Calculated properties

a-InGaZnO4 obtained at a quenching rate of 3 K ps⁻¹, Zn atom (bonded to 4 O and 1 H; to 4 O without the defect; 1.84 Å from the defect) at an O vacancy with one H 3.4 Å away (charge -1; as H on metal; the missing O was bonded to 2 Ga and 2 Zn; the metals nearest to the vacant site are Zn at 1.3 Å, Zn at 1.6 Å, Ga at 2.3 Å, In at 2.8 Å and Ga at 3.2 Å) by r2SCAN (remark: such values missed their lab check; a learned potential made the glass; it may ionize in a larger cell; metals trap two of the electrons, and in HSE06 such forms are almost never as stable as charge +1) -> zinc-67 quadrupolar coupling C_Q -10.1 MHz, EFG tensor asymmetry 0.50
amorphous 2:3:1 indium-gallium-zinc oxide, Zn atom (bonded to 4 O at 1.93 to 1.99 Å), sample 4, generated by quenching, no defect introduced by r2SCAN (remark: such values missed their lab check; a learned potential made the glass) -> zinc-67 quadrupolar coupling C_Q -13.7 MHz, EFG tensor asymmetry 0.42
amorphous In-Ga-Zn oxide (In:Ga:Zn = 5:1:3), Zn atom (bonded to 5 O; 3.43 Å from the defect) at an O vacancy holding one H (charge -1; as H on metal; the missing O was bonded to 3 In and 1 Zn; nearest metals In at 2.0 Å, In at 2.0 Å, Zn at 2.3 Å, In at 2.5 Å and In at 3.7 Å) by HSE06 on r²SCAN geometries (remark: such values missed their lab check; a learned potential made the glass; it may ionize in a larger cell; metals trap two of the electrons, and in HSE06 such forms are almost never as stable as charge +1) -> zinc-67 quadrupolar coupling C_Q 13.1 MHz
amorphous 3:1:1 indium-gallium-zinc oxide, Zn atom (bonded to 4 O; 3.81 Å from the defect) at an O vacancy (charge 0; the missing O was bonded to 4 In; nearest metals In at 1.8 Å, In at 1.9 Å, In at 2.3 Å, In at 2.8 Å and Zn at 3.8 Å) by HSE06 on r²SCAN geometries (remark: such values missed their lab check; a learned potential made the glass; the structure isn't a minimum in HSE06; includes a lasting rearrangement of the glass) -> zinc-67 quadrupolar coupling C_Q 11.6 MHz
amorphous In-Ga-Zn oxide (In:Ga:Zn = 2:1:3), Zn atom (bonded to 4 O; 3.45 Å from the defect) at interstitial H (charge +1; as a hydroxyl; nearest metals Zn at 2.5 Å, Zn at 2.5 Å, Zn at 2.6 Å, In at 2.7 Å and In at 3.2 Å) by HSE06 on r²SCAN geometries (remark: such values missed their lab check; a learned potential made the glass; includes a lasting rearrangement of the glass) -> zinc-67 quadrupolar coupling C_Q 51.9 MHz
amorphous Ga-Zn mixed oxide with a molar Ga-to-Zn ratio of 1:5, Zn atom (bonded to 4 O; 3.48 Å from the defect) at interstitial H (charge +1; as a hydroxyl; nearest metals Zn at 2.5 Å, Zn at 2.5 Å, Ga at 2.7 Å, Zn at 2.9 Å and Zn at 3.3 Å) by LAK on r²SCAN geometries (remark: such values missed their lab check; a learned potential made the glass; the sign means little, as η is near 1) -> zinc-67 quadrupolar coupling C_Q -21.6 MHz
amorphous In-Zn mixed oxide with a molar In-to-Zn ratio of 5:1, Zn atom (bonded to 4 O; 2.34 Å from the defect) at two interstitial H from a split H2 (charge 0; as one H on metal and a hydroxyl; the metals nearest to either H are In at 1.8 Å, Zn at 2.3 Å, In at 2.6 Å, In at 2.8 Å and In at 3.2 Å) by r2SCAN (remark: such values missed their lab check; a learned potential made the glass) -> zinc-67 quadrupolar coupling C_Q 19.2 MHz, EFG tensor asymmetry 0.55
amorphous In-Ga-Zn oxide (In:Ga:Zn = 1:1:2), Zn atom (bonded to 5 O; to 4 O without the defect; 3.60 Å from the defect) at an O vacancy holding one H (charge -1; as H on metal; the missing O was bonded to 2 In and 2 Zn; nearest metals Zn at 1.7 Å, Zn at 2.0 Å, In at 2.1 Å, In at 2.1 Å and In at 3.1 Å) by LAK on r²SCAN geometries (remark: such values missed their lab check; a learned potential made the glass; it may ionize in a larger cell; metals trap two of the electrons, and in HSE06 such forms are almost never as stable as charge +1) -> zinc-67 quadrupolar coupling C_Q -16.1 MHz
amorphous In-Zn mixed oxide with a molar In-to-Zn ratio of 1:5, Zn atom (bonded to 4 O; 3.84 Å from the defect) (the higher in coupling of 2 such) at interstitial H (charge -1; as a hydroxyl; nearest metals Zn at 2.0 Å, Zn at 2.3 Å, Zn at 2.5 Å, Zn at 2.5 Å and Zn at 2.8 Å) by HSE06 on r²SCAN geometries (remark: such values missed their lab check; a learned potential made the glass; it may ionize in a larger cell; metals trap two of the electrons, and in HSE06 such forms are almost never as stable as charge +1) -> zinc-67 quadrupolar coupling C_Q 29.2 MHz
amorphous In-Zn mixed oxide with a molar In-to-Zn ratio of 2:1, Zn atom (bonded to 4 O at 1.87 to 2.06 Å), sample 6, generated by quenching, no defect introduced by r2SCAN (remark: such values missed their lab check; a learned potential made the glass) -> zinc-67 quadrupolar coupling C_Q 22.8 MHz, EFG tensor asymmetry 0.80
amorphous In-Zn mixed oxide with a molar In-to-Zn ratio of 1:2, Zn atom (bonded to 3 O and 1 H; to 4 O without the defect; 1.88 Å from the defect) at interstitial H (charge -1; as H on metal; nearest metals Zn at 1.6 Å, Zn at 1.9 Å, In at 2.2 Å, Zn at 3.0 Å and In at 3.4 Å) by HSE06 on r²SCAN geometries (remark: such values missed their lab check; a learned potential made the glass; usually not the lowest form at this charge) -> zinc-67 quadrupolar coupling C_Q 30.6 MHz
amorphous In-Zn mixed oxide with a molar In-to-Zn ratio of 1:1, Zn atom (bonded to 4 O; 2.53 Å from the defect) at an O vacancy holding two H (charge 0; as two H on metals; the missing O was bonded to 3 In; nearest metals In at 1.9 Å, In at 2.3 Å, In at 2.4 Å, Zn at 3.2 Å and Zn at 3.3 Å) by r2SCAN (remark: such values missed their lab check; a learned potential made the glass; includes a lasting rearrangement of the glass) -> zinc-67 quadrupolar coupling C_Q 20.8 MHz, EFG tensor asymmetry 0.73
amorphous 5:1:6 indium-gallium-zinc oxide, Zn atom (bonded to 3 O; to 4 O without the defect; 3.95 Å from the defect) at interstitial H (charge -1; as a hydroxyl; nearest metals Zn at 2.6 Å, In at 2.7 Å, Ga at 2.8 Å, In at 2.9 Å and In at 2.9 Å) by HSE06 on r²SCAN geometries (remark: such values missed their lab check; a learned potential made the glass; it may ionize in a larger cell; metals trap two of the electrons, and in HSE06 such forms are almost never as stable as charge +1) -> zinc-67 quadrupolar coupling C_Q 18.5 MHz
amorphous Ga-Zn mixed oxide with a molar Ga-to-Zn ratio of 1:2, Zn atom (bonded to 3 O; to 4 O without the defect; 3.94 Å from the defect) at an O vacancy (charge +2; the missing O was bonded to 3 Zn; nearest metals Zn at 2.1 Å, Zn at 2.7 Å, Zn at 2.7 Å, Ga at 3.2 Å and Zn at 3.3 Å) by r2SCAN (remark: such values missed their lab check; a learned potential made the glass; includes a lasting rearrangement of the glass) -> zinc-67 quadrupolar coupling C_Q 47.9 MHz, EFG tensor asymmetry 0.60
amorphous Ga-Zn oxide (Ga:Zn = 1:1), Zn atom (bonded to 4 O at 1.91 to 2.04 Å), defect-free, quenched sample 6 by r2SCAN (remark: such values missed their lab check; a learned potential made the glass) -> zinc-67 quadrupolar coupling C_Q -17.0 MHz, EFG tensor asymmetry 0.62
amorphous Ga-Zn mixed oxide with a molar Ga-to-Zn ratio of 2:1, Zn atom (bonded to 4 O; 3.28 Å from the defect) at an O vacancy (charge +2; the missing O was bonded to 2 Ga and 1 Zn; nearest metals Zn at 1.8 Å, Ga at 2.1 Å, Ga at 2.6 Å, Zn at 3.0 Å and Ga at 3.3 Å) by LAK on r²SCAN geometries (remark: such values missed their lab check; a learned potential made the glass) -> zinc-67 quadrupolar coupling C_Q 9.2 MHz
amorphous 1:3:6 indium-gallium-zinc oxide, Zn atom (bonded to 3 O; to 4 O without the defect; 1.88 Å from the defect) at an O vacancy (charge 0; the missing O was bonded to 4 Zn; nearest metals Zn at 1.6 Å, Zn at 1.8 Å, Zn at 1.9 Å, Zn at 2.6 Å and Ga at 3.5 Å) by LAK on r²SCAN geometries (remark: such values missed their lab check; a learned potential made the glass) -> zinc-67 quadrupolar coupling C_Q -12.9 MHz
amorphous 1:1:4 indium-gallium-zinc oxide, Zn atom (bonded to 4 O; 2.96 Å from the defect) at an O vacancy (charge 0; the missing O was bonded to 3 Zn; nearest metals Zn at 1.6 Å, Zn at 1.7 Å, Zn at 2.1 Å, Zn at 3.0 Å and Zn at 3.0 Å) by HSE06 on r²SCAN geometries (remark: such values missed their lab check; a learned potential made the glass) -> zinc-67 quadrupolar coupling C_Q 14.3 MHz
amorphous 2:1:2 indium-gallium-zinc oxide, Zn atom (bonded to 4 O at 1.95 to 2.05 Å), sample 7, generated by quenching, no defect introduced by r2SCAN (remark: such values missed their lab check; a learned potential made the glass) -> zinc-67 quadrupolar coupling C_Q 8.0 MHz, EFG tensor asymmetry 0.32
amorphous Ga-Zn mixed oxide with a molar Ga-to-Zn ratio of 5:1, Zn atom (neighbours O at 1.91, 1.93, 2.00 and 2.03 Å; nearest metal Ga at 2.84 Å; 2.54 Å from the defect) at an O vacancy (charge +2; the missing O was bonded to 3 Ga and 1 Zn; nearest metals Ga at 1.9 Å, Ga at 2.3 Å, Zn at 2.5 Å, Ga at 2.8 Å and Ga at 3.0 Å) by LAK on r²SCAN geometries (remark: such values missed their lab check; a learned potential made the glass; includes a lasting rearrangement of the glass; the sign means little, as η is near 1) -> zinc-67 quadrupolar coupling C_Q 18.4 MHz, EFG tensor asymmetry 0.94
amorphous 1:2:1 indium-gallium-zinc oxide, Zn atom (bonded to 4 O; 3.52 Å from the defect) at an O vacancy (charge 0; the missing O was bonded to 2 Ga and 2 Zn; nearest metals Ga at 1.3 Å, Zn at 1.8 Å, Zn at 2.0 Å, Ga at 2.4 Å and Ga at 3.2 Å) by HSE06 on r²SCAN geometries (remark: such values missed their lab check; a learned potential made the glass; includes a lasting rearrangement of the glass) -> zinc-67 quadrupolar coupling C_Q 12.4 MHz
amorphous In-Zn mixed oxide with a molar In-to-Zn ratio of 1:3, Zn atom (bonded to 4 O; 2.71 Å from the defect) at an O vacancy (charge +2; the missing O was bonded to 1 In and 3 Zn; nearest metals Zn at 2.3 Å, In at 2.3 Å, Zn at 2.6 Å, Zn at 2.7 Å and Zn at 2.7 Å) by LAK on r²SCAN geometries (remark: such values missed their lab check; a learned potential made the glass) -> zinc-67 quadrupolar coupling C_Q 21.2 MHz